## [Ru(CN)(H2O)5]²⁺ complex in water, octahedral, doublet, ligand bound by 1 C; ligand, in any protonation state: cyanide
B3LYP-D4/C-PCM with no outer waters results
bond length from Ru to the ligand's C: 1.971 Å
shortest bond length from Ru to water: 2.031 Å
longest bond length from Ru to water: 2.182 Å